peracetic acid oxidation of the Ge–Ge bond of the Ge model cluster Ge(OH)2F–GeH3 in water, stepwise oxidative pathway, 1 M etchant, 3 added explicit waters by PBE0-D3(BJ)/SMD//B3LYP-D4 (remark: this method missed its lab check; ωB97M-V's barriers for Ge and SiGe are far above those from measured etch rates) → Gibbs energy barrier at 25 °C (largest rise from the reactants or any minimum reached first) 95.0 kJ/mol, log10 of the Eyring rate per bond in s⁻¹ (25 °C, 1 mol/L of etchant) -3.9
aqueous-phase oxidation of Si(OH)F2-GeH3 (a model cluster for SiGe) with H2O2 at the Si-Ge bond, stepwise oxidative pathway, 1 M etchant, 3 added explicit waters by ωB97M-V/C-PCM//B3LYP-D4 (remark: this method missed its lab check; ωB97M-V's barriers for Ge and SiGe are far above those from measured etch rates) → Gibbs energy barrier at 25 °C (largest rise from the reactants or any minimum reached first) 75.2 kJ/mol, log10 of the Eyring rate per bond in s⁻¹ (25 °C, 1 mol/L of etchant) -0.4
aqueous cleavage of the Si-Si bond of SiH-Si at a corner of a ten-atom cage cut from silicon and capped with H, as on a (111) face (a cluster model of silicon) by water (helped by H3PO4), microsolvated by 3 extra waters, 1 mol/L etchant, associative route, not the most favorable path found by ωB97M-V/C-PCM//B3LYP-D4 (remark: this method missed its lab check) → Gibbs energy barrier at 25 °C (largest rise from the reactants or any minimum reached first) 181.4 kJ/mol
Hf–O bond cleavage of the Hf(OH)3–OZr(OH)3 cluster (a doped/mixed HfO2 model) by H2O2 in water, O–O bond retained, 3 addl. explicit H2O, 1 M etchant, alt. path (not lowest found), ligand association at the metal first by r2SCAN-D4/SMD//B3LYP-D4 (remark: this method missed its lab check; the metal has fewer neighbors than in many solids, so may react far more easily than its film; the metal may hold too few waters; ωB97M-V's barriers on metals are below measured ones; forms with a further bridge, which can be much lower, were left out) → Gibbs energy barrier at 25 °C (largest rise from the reactants or any minimum reached first) 54.7 kJ/mol
aqueous-phase Zn–O bond scission by HCl in the Zn(OH)(H2O)2–OIn(OH)2(H2O) cluster model of In-, Ga-, Zn- or Sn-based oxides (IGZO, ITO, etc.), with 3 extra waters treated explicitly, 1 mol L⁻¹ preassembled etchant, metal first coordinates the incoming group by LC-ωPBE-D3(BJ)/SMD//B3LYP-D4 (remark: this method missed its lab check; the metal has fewer neighbors than in many solids, so may react far more easily than its film; the metal may hold too few waters; ωB97M-V's barriers on metals are below measured ones; forms with a further bridge, which can be much lower, were left out) → Gibbs energy barrier at 25 °C (largest rise from the reactants or any minimum reached first) 46.4 kJ/mol, log10 of the Eyring rate per bond in s⁻¹ (25 °C, 1 mol/L of preassociated etchant) 4.7
HF/H3O⁺-mediated aqueous Si-O bond scission in Si(C2H5)(CH3)2-OSiH3, modelling a silylated oxide or a low-k film, adduct-free direct pathway, 1 M etchant as a preformed complex, 3 added explicit waters by PBE0-D3(BJ)/SMD//B3LYP-D4 (remark: this method missed its lab check) → Gibbs energy barrier at 25 °C (largest rise from the reactants or any minimum reached first) 87.1 kJ/mol, log10 of the Eyring rate per bond in s⁻¹ (25 °C, 1 mol/L of preassociated etchant) -2.5
the aqueous cleavage of the Sn-O bond of Sn(CH3)2(OH)-OSn(OH)2CH3 (a cluster model of a tin-oxo resist) by HF2⁻, 3 further explicit waters, etchant at 1 mol/L, a path on which the metal first binds the new group by PBE0-D3(BJ)/SMD//B3LYP-D4 (remark: this method missed its lab check; the metal has fewer neighbors than in many solids, so may react far more easily than its film; the metal may hold too few waters; ωB97M-V's barriers on metals are below measured ones; forms with a further bridge, which can be much lower, were left out) → Gibbs energy barrier at 25 °C (largest rise from the reactants or any minimum reached first) 38.0 kJ/mol, log10 of the Eyring rate per bond in s⁻¹ (25 °C, 1 mol/L of etchant) 6.1
oxalic-acid-induced rupture of the Ge-O linkage in the Ge(OH)3-OGe(OH)3 cluster (a model of GeO2) in aqueous solution, associative pathway, 3 additional explicit waters, etchant concentration 1 mol/L by ωB97M-V/SMD//B3LYP-D4 (remark: this method missed its lab check) → Gibbs energy barrier at 25 °C (largest rise from the reactants or any minimum reached first) 54.0 kJ/mol, log10 of the Eyring rate per bond in s⁻¹ (25 °C, 1 mol/L of etchant) 3.3, log10 of the second-order Eyring rate constant per bond in L mol⁻¹ s⁻¹ (25 °C, dilute limit) 3.3
Si-C bond breaking by aqueous N(CH3)4⁺ OH⁻ etchant in the Si(OSiH3)(OH)2-CH3 cluster model of low-k carbon-doped oxide, microsolvated by 3 additional H2O, c(preassociated etchant) = 1 mol/L, associative path by ωB97M-V/SMD//B3LYP-D4 (remark: this method missed its lab check; B3LYP-D4 and ωB97M-V disagree, so the saddle may be misplaced) → Gibbs energy barrier at 25 °C (largest rise from the reactants or any minimum reached first) 131.2 kJ/mol, log10 of the Eyring rate per bond in s⁻¹ (25 °C, 1 mol/L of preassociated etchant) -10.2
aqueous-phase oxidation of Ga(OH)2(H2O)-AsH2 (a model cluster for GaAs) with Br2 at the Ga-As bond, stepwise oxidative pathway, 1 M etchant, 3 added explicit waters by LC-ωPBE-D3(BJ)/SMD//B3LYP-D4 (remark: this method missed its lab check; rough, as its top isn't a saddle; the metal has fewer neighbors than in many solids, so may react far more easily than its film; the metal may hold too few waters; ωB97M-V's barriers on metals are below measured ones) → Gibbs energy barrier at 25 °C (largest rise from the reactants or any minimum reached first) 18.2 kJ/mol, log10 of the Eyring rate per bond in s⁻¹ (25 °C, 1 mol/L of etchant) 9.6
cleavage of the Si-N bond in Si(NHSiH3)2F-NHSiH3 (Si3N4 cluster model) by aqueous HF in the presence of H3PO4, microsolvated by 3 additional H2O, c(preassociated etchant) = 1 mol/L, associative path by ωB97M-V/SMD//B3LYP-D4 (remark: this method missed its lab check; another of the molecules may react from a side branch more easily; rough, as its top isn't a saddle; ωB97M-V's Si-N barriers are far below those from measured etch rates) → Gibbs energy barrier at 25 °C (largest rise from the reactants or any minimum reached first) 38.8 kJ/mol, log10 of the Eyring rate per bond in s⁻¹ (25 °C, 1 mol/L of preassociated etchant) 6.0
Si–Ge bond cleavage in Si(GeH3)(SiH3)(OH)-GeH3 (a cluster model of SiGe) by F⁻ in aqueous solution, associative pathway, 3 additional explicit waters, etchant concentration 1 mol/L by PBE0-D3(BJ)/SMD//B3LYP-D4 (remark: this method missed its lab check; ωB97M-V's barriers for Ge and SiGe are far above those from measured etch rates) → Gibbs energy barrier at 25 °C (largest rise from the reactants or any minimum reached first) 50.1 kJ/mol, log10 of the Eyring rate per bond in s⁻¹ (25 °C, 1 mol/L of etchant) 4.0
the aqueous cleavage of the Si-N bond of SiF3-NHSiH3 (a cluster model of silicon nitride) by HF, 4 further explicit waters, etchant at 1 mol/L, an alternative to the lowest path found, associative path by ωB97M-V/SMD//B3LYP-D4 (remark: this method missed its lab check; ωB97M-V's Si-N barriers are far below those from measured etch rates) → Gibbs energy barrier at 25 °C (largest rise from the reactants or any minimum reached first) 46.4 kJ/mol
aqueous-phase Si–Si bond scission in the SiH2F-SiH3 cluster model of Si through acid hydrolysis by H3O⁺, extra explicit waters: 3, etchant: 1 M, mechanism: direct (no adduct), path: alternative to the lowest found by ωB97M-V/SMD//B3LYP-D4 (remark: this method missed its lab check; probably too high, as the hydronium must stay beside the bond) → Gibbs energy barrier at 25 °C (largest rise from the reactants or any minimum reached first) 156.8 kJ/mol
hydrolytic Si–N scission mediated by aqueous H3PO4 in a Si(OH)3-NHSi(NH2)3 cluster representing silicon nitride, microsolvated by 3 extra waters, 1 mol/L etchant, associative route, not the most favorable path found by LC-ωPBE-D3(BJ)/SMD//B3LYP-D4 (remark: this method missed its lab check; ωB97M-V's Si-N barriers are far below those from measured etch rates) → Gibbs energy barrier at 25 °C (largest rise from the reactants or any minimum reached first) 73.9 kJ/mol
the aqueous cleavage of the Si-O bond of Si(CH3)(OH)2-OSiH3 (a cluster model of a low-k organosilicate) by H2O2 (keeping its O-O bond), 3 further explicit waters, etchant at 1 mol/L, associative path by r2SCAN-D4/SMD//B3LYP-D4 (remark: this method missed its lab check) → Gibbs energy barrier at 25 °C (largest rise from the reactants or any minimum reached first) 84.6 kJ/mol, log10 of the Eyring rate per bond in s⁻¹ (25 °C, 1 mol/L of etchant) -2.0
Ge-Ge bond scission of the native-oxide-covered Ge model cluster Ge(OGeH3)2(GeH3)-GeH3 by OH⁻ in water, associative pathway, 3 additional explicit waters, etchant concentration 1 mol/L by ωB97M-V/SMD//B3LYP-D4 (remark: this method missed its lab check; ωB97M-V's barriers for Ge and SiGe are far above those from measured etch rates) → Gibbs energy barrier at 25 °C (largest rise from the reactants or any minimum reached first) 71.8 kJ/mol, log10 of the Eyring rate per bond in s⁻¹ (25 °C, 1 mol/L of etchant) 0.2, log10 of the second-order Eyring rate constant per bond in L mol⁻¹ s⁻¹ (25 °C, dilute limit) 0.2
rupture of the Ge–O linkage of GeF3–OSi(OH)3 (a molecular model of germanium silicate) on reaction with H3PO4 in water, associative pathway, 3 additional explicit waters, etchant concentration 1 mol/L by LC-ωPBE-D3(BJ)/SMD//B3LYP-D4 (remark: this method missed its lab check) → Gibbs energy barrier at 25 °C (largest rise from the reactants or any minimum reached first) 55.0 kJ/mol, log10 of the Eyring rate per bond in s⁻¹ (25 °C, 1 mol/L of etchant) 3.2
the aqueous cleavage of the Ge-O bond of GeF3-OSi(OH)3 (a cluster model of a silicate of Ge) by F⁻, 3 further explicit waters, etchant at 1 mol/L, an alternative to the lowest path found, associative path by r2SCAN-D4/SMD//B3LYP-D4 (remark: this method missed its lab check; rough, as a constrained structure stands in for a saddle) → Gibbs energy barrier at 25 °C (largest rise from the reactants or any minimum reached first) 37.9 kJ/mol
aqueous reaction between the NH2O⁻ anion and Si(OH)3-H that breaks the Si–H bond, microsolvated by 3 extra waters, 1 mol/L etchant, associative route, not the most favorable path found by ωB97M-V/SMD//B3LYP-D4 (remark: this method missed its lab check) → Gibbs energy barrier at 25 °C (largest rise from the reactants or any minimum reached first) 65.5 kJ/mol
aqueous cleavage of the Si-O bond of Si(OH)3-OC(O)CH3 (a cluster model of deposited SiO2) by acid hydrolysis with H3O⁺, associative pathway, 3 additional explicit waters, etchant concentration 1 mol/L by LC-ωPBE-D3(BJ)/SMD//B3LYP-D4 (remark: this method missed its lab check; probably too high, as the hydronium must stay beside the bond) → Gibbs energy barrier at 25 °C (largest rise from the reactants or any minimum reached first) 65.6 kJ/mol, log10 of the Eyring rate per bond in s⁻¹ (25 °C, 1 mol/L of etchant) 1.3
In–O bond rupture by aqueous HF attack on indium silicate modeled as the [In(OH)3–OSi(OH)3]⁻ cluster, 3 extra explicit H2O, [etchant] = 1 M, incoming ligand coordinates to the metal first by ωB97M-V/C-PCM//B3LYP-D4 (remark: this method missed its lab check; the metal has fewer neighbors than in many solids, so may react far more easily than its film; the metal may hold too few waters; ωB97M-V's barriers on metals are below measured ones; forms with a further bridge, which can be much lower, were left out) → Gibbs energy barrier at 25 °C (largest rise from the reactants or any minimum reached first) 25.5 kJ/mol, log10 of the Eyring rate per bond in s⁻¹ (25 °C, 1 mol/L of etchant) 8.3
Si–O bond cleavage in Si(OH)F2-OSi(OH)3 (SiO2 cluster model) by HF with H3PO4 in aqueous solution, associative mechanism, not the lowest pathway located, 3 additional explicit waters, preformed etchant complex at 1 mol/L by ωB97M-V/C-PCM//B3LYP-D4 (remark: this method missed its lab check) → Gibbs energy barrier at 25 °C (largest rise from the reactants or any minimum reached first) 54.1 kJ/mol
cleavage of the Si-N bond in Si(NHSiH3)(OH)2-NHSiH3 (Si3N4 cluster model) by aqueous HF in the presence of H3PO4, associative mechanism, not the lowest pathway located, 3 additional explicit waters, preformed etchant complex at 1 mol/L by r2SCAN-D4/SMD//B3LYP-D4 (remark: this method missed its lab check; ωB97M-V's Si-N barriers are far below those from measured etch rates) → Gibbs energy barrier at 25 °C (largest rise from the reactants or any minimum reached first) 37.4 kJ/mol
wet-etch step in which aqueous HF2⁻ and NH4⁺ together break the Ti-O bond of the TiO2 model Ti(OH)3-OTi(OH)3, with 3 extra waters treated explicitly, 1 mol L⁻¹ preassembled etchant, metal first coordinates the incoming group by ωB97M-V/C-PCM//B3LYP-D4 (remark: this method missed its lab check; B3LYP-D4 and ωB97M-V disagree, so the saddle may be misplaced; the metal has fewer neighbors than in many solids, so may react far more easily than its film; the metal may hold too few waters; ωB97M-V's barriers on metals are below measured ones; forms with a further bridge, which can be much lower, were left out) → Gibbs energy barrier at 25 °C (largest rise from the reactants or any minimum reached first) 73.5 kJ/mol, log10 of the Eyring rate per bond in s⁻¹ (25 °C, 1 mol/L of preassociated etchant) -0.1
H2F3⁻-mediated Si–O bond scission in the SiO2 model cluster Si(OH)F2-OSi(OH)3 in water, associative pathway, 3 additional explicit waters, etchant concentration 1 mol/L by LC-ωPBE-D3(BJ)/SMD//B3LYP-D4 (remark: this method missed its lab check) → Gibbs energy barrier at 25 °C (largest rise from the reactants or any minimum reached first) 30.4 kJ/mol, log10 of the Eyring rate per bond in s⁻¹ (25 °C, 1 mol/L of etchant) 7.5
the aqueous cleavage of the Si-B bond of Si(OH)3-BH3⁻ (a cluster model of boron-doped silicon) by F⁻, 3 further explicit waters, etchant at 1 mol/L, a second alternative to the lowest path found, dissociative path by ωB97M-V/C-PCM//B3LYP-D4 (remark: this method missed its lab check; continuum solvation is poor at so high a charge) → Gibbs energy barrier at 25 °C (largest rise from the reactants or any minimum reached first) 163.2 kJ/mol
OH⁻-mediated W–O bond scission in the WO3 model cluster WO2(OH)-OWO2OH in water, extra explicit H2O: 4, etchant: 1 mol/L, reaction type: hydrolysis by r2SCAN-D4/SMD//B3LYP-D4 (remark: this method missed its lab check; the metal has fewer neighbors than in many solids, so may react far more easily than its film; the metal may hold too few waters; ωB97M-V's barriers on metals are below measured ones; forms with a further bridge, which can be much lower, were left out) → Gibbs energy barrier at 25 °C (largest rise from the reactants or any minimum reached first) 42.5 kJ/mol, log10 of the Eyring rate per bond in s⁻¹ (25 °C, 1 mol/L of etchant) 5.3
the aqueous cleavage of the Si-O bond of Si(OH)3-OAs(OH)2 (a cluster model of arsenic-doped oxide) by water (helped by NH3), 3 further explicit waters, etchant at 1 mol/L, associative path by LC-ωPBE-D3(BJ)/SMD//B3LYP-D4 (remark: this method missed its lab check) → Gibbs energy barrier at 25 °C (largest rise from the reactants or any minimum reached first) 57.5 kJ/mol, log10 of the Eyring rate per bond in s⁻¹ (25 °C, 1 mol/L of etchant) 2.7
aqueous cleavage of the Si-O bond of Si(SiH3)3-OH (a cluster model of silicon) by water (helped by H3PO4), direct mechanism with no adduct intermediate, 3 additional explicit waters, etchant concentration 1 mol/L by PBE0-D3(BJ)/SMD//B3LYP-D4 (remark: this method missed its lab check) → Gibbs energy barrier at 25 °C (largest rise from the reactants or any minimum reached first) 77.5 kJ/mol, log10 of the Eyring rate per bond in s⁻¹ (25 °C, 1 mol/L of etchant) -0.8
Si–O bond cleavage in SiF3-OSiH3 (a cluster model of SiO2) by H3PO4 in aqueous solution, associative pathway, 2 additional explicit waters, etchant concentration 1 mol/L by LC-ωPBE-D3(BJ)/SMD//B3LYP-D4 (remark: this method missed its lab check) → Gibbs energy barrier at 25 °C (largest rise from the reactants or any minimum reached first) 48.5 kJ/mol, log10 of the Eyring rate per bond in s⁻¹ (25 °C, 1 mol/L of etchant) 4.3
the aqueous cleavage of the Si-O bond of Si(C(CH3)3)(CH3)2-OSiH3 (a cluster model of a silylated oxide or low-k film) by HF2⁻, 3 further explicit waters, etchant at 1 mol/L, an alternative to the lowest path found, associative path by PBE0-D3(BJ)/SMD//B3LYP-D4 (remark: this method missed its lab check) → Gibbs energy barrier at 25 °C (largest rise from the reactants or any minimum reached first) 112.1 kJ/mol